crystal, space group, case, functional, remark, result, experimental value
ordered Ta0.5Nb0.5C, P4/mmm, at 10 GPa, WC, -, DOS near EF (about ±0.2 eV) 0.329 states/eV per atom; mean Fermi velocity ⟨vF⟩ 8.709 10⁵ m/s, -
MgSn3O4, -, sheet, LAK, -, conduction-band effective mass 1.48 m0, -
Ga5InSb2As4, Pm, -, PET-OMAD-S (machine-learned potential), without LO-TO splitting, highest phonon wavenumber at q = 0 (without LO–TO splitting) 245 cm^-1, -
ordered Mg0.5Zn0.5Se, R3m, uniaxial strain ε = -1.5% along [0001], HSE06@PBE, -, theoretical Eg (direct) 2.603 eV, -
Al6Co2Pt, P4/mmm, at 6 GPa, PBEsol, -, DOS near EF (about ±0.2 eV) 0.492 states/eV per atom, -
hexagonal WO3, P6/mmm, -, HSE06@PBE, -, theoretical Eg (direct) 2.968 eV, "WO3 (P21/c): smallest direct gap = 3.5 eV (direct optical gap, photoelectrochemical)"
TaSi3C4, P3m1, uniaxial strain ε = +1.6% along [11-20], PBEsol, -, "DOS near EF (about ±0.4 eV) 0.154 states/eV per atom; strain energy Es 3.058 meV atom⁻¹; σ (uniaxial, tension positive) 5.836 GPa", -
B4 MgO, -, -, PBE, -, theoretical Eg (direct) 3.409 eV, "MgO (rock salt, Fm-3m): band gap = 7.7 eV"
TiTa, P3m1, at 6 GPa, PBEsol, -, dilatation ΔV/V -3.474 %, -
Ni2Ir2GeSi, P3m1, -, PBE, -, lattice parameter a 4.067 Å; c-axis lattice parameter 5.528 Å; density ρ 12.63 g/cm³; average nearest-neighbor distance 2.449 Å, -
SnTa2ZrS8, P2, -, rev-vdW-DF2, -, density ρ 5.253 g/cm³; average nearest-neighbor distance 2.472 Å; lattice parameter a 5.705 Å; b 7.345 Å; c-axis lattice parameter 6.250 Å; lattice parameter β (conventional cell) 90.72 degrees, -
Zr2Ba2SSe5, Amm2, -, LDA, -, theoretical VBM–CBM gap 0.0 eV, -
Zn4CdS4Se, R3m, -, PBE, -, conduction-band effective mass 0.15 m0, -
Zr2SrBaO6, P4/mmm, -, PBEsol, -, volume per atom 14 Å^3/atom, -
HfMgO3, C2/m, -, WC, -, conduction-band effective mass 0.41 m0, -
ordered MgI0.5Br1.5, -, two-dimensional structure, PBEsol, doubtful, conduction band minimum below the vacuum level 3.2 eV, -